DFT results

Compound; Space group; Case; Functional; Result
ZrNbMo2S8; No. 187; -; rev-vdW-DF2; DOS within ~0.4 eV of EF 0.320 states/eV per atom
TaVMo; No. 74; +1.2% shear strain between [010] and [001]; DFT (PBEsol); calculated bandgap 0.0 eV